Calculated properties

Formula	Symmetry	System	Method	Remark	Result
Y<sub>2</sub>H<sub>2</sub>ClI<sub>3</sub>	#156	neutral yttrium vacancy defect (Vac<sub>Y</sub>) (site 1 of 2), 32 atoms per supercell	LDA	doubtful: the moment doesn't fit the electron count, so bands are partly filled on this k-mesh	total spin magnetic moment of the cell 2.538 μ_B; highest spin moment of any atom 0.281 μ_B
rhombohedral BiFeO3	R3c	Re substituting for Fe, 1 in 8	WC	doubtful: the moment doesn't fit the electron count, so bands are partly filled on this k-mesh	total spin magnetic moment of the cell 2.134 μ_B; highest spin moment of any atom 3.724 μ_B
tungstenite (tungsten disulfide)	#194	rhodium on the tungsten site (Rh<sub>W</sub>), 1 in every 8 substituted	LDA	doubtful: the moment doesn't fit the electron count, so bands are partly filled on this k-mesh	total spin magnetic moment of the cell 0.734 μ_B; highest spin moment of any atom 0.210 μ_B
clinopyroxene magnesium metagermanate	-	molybdenum on the magnesium site (Mo<sub>Mg</sub>) (site 2 of 2), 25% Mo doping	PBEsol	doubtful: the moment doesn't fit the electron count, so bands are partly filled on this k-mesh	total spin magnetic moment of the cell 2.686 μ_B; highest spin moment of any atom 1.755 μ_B
Li<sub>2</sub>MnF<sub>5</sub>	#2	oxygen on the fluorine site (O<sub>F</sub>) (next to 2 Li and 2 Mn), 1 in every 20 substituted	PBEsol+U	-	total spin magnetic moment of the cell 1 μ_B; highest spin moment of any atom 3.771 μ_B
CdIn2O4	I41/amd	Na substituting for Cd, 1 in 4	vdW-DF-cx	-	total spin magnetic moment of the cell 1 μ_B; highest spin moment of any atom 0.137 μ_B
ScInGaN3	P3m1	neutral Ga vacancy (site 2 of 2), 36-atom cell	PBEsol	doubtful: the cell isn't fully relaxed	total spin magnetic moment of the cell 0.120 μ_B; highest spin moment of any atom 0.593 μ_B
NaBa<sub>3</sub>SbO<sub>6</sub>	#167	neutral sodium-on-barium antisite (Na<sub>Ba</sub>), 44 atoms per supercell	PBEsol	-	total spin magnetic moment of the cell 0.948 μ_B; highest spin moment of any atom 0.057 μ_B
SrZnB2O5	C2	neutral B vacancy, 27-atom cell	PBEsol	-	total spin magnetic moment of the cell 1 μ_B; highest spin moment of any atom 0.329 μ_B
CoNi<sub>2</sub>Cu<sub>2</sub>Al<sub>5</sub>	#99	lead on the aluminum site (Pb<sub>Al</sub>) (next to 6 Al, 4 Co and 4 Cu), 1 in every 20 substituted	r²SCAN	doubtful	total spin magnetic moment of the cell 3.299 μ_B
Ti3SiO8	P2/m	Bi substituting for Si, 1 in 4	mBEEF	-	total spin magnetic moment of the cell 1 μ_B; highest spin moment of any atom 0.233 μ_B
Ga2Al4AsSb5	P3m1	neutral Al vacancy (site 2 of 4), 36-atom cell	PBEsol	doubtful	total spin magnetic moment of the cell 0.277 μ_B; highest spin moment of any atom 0.037 μ_B
NaHgPO4	Cmcm	As substituting for O (site 2 of 2), 1 in 16	r²SCAN	-	total spin magnetic moment of the cell 1 μ_B; highest spin moment of any atom 0.401 μ_B
AlBN<sub>2</sub>	#115	neutral boron vacancy defect (Vac<sub>B</sub>), 32 atoms per supercell	WC	doubtful: the cell, or its vacuum, may be too small for this result	total spin magnetic moment of the cell 0.500 μ_B; highest spin moment of any atom 0.228 μ_B
ordered W<sub>0.25</sub>Mo<sub>0.75</sub>Se<sub>1.75</sub>Te<sub>0.25</sub>	#156	bismuth on the tungsten site (Bi<sub>W</sub>), 1 in every 4 substituted	HSE06+D3(BJ)	doubtful	total spin magnetic moment of the cell 1 μ_B
YGaAl<sub>6</sub>N<sub>8</sub>	#111	neutral copper interstitial (Cu<sub>i</sub>), 32 atoms per supercell	r2SCAN+D3(BJ)-ATM	doubtful	total spin magnetic moment of the cell 0.259 μ_B; highest spin moment of any atom 0.008 μ_B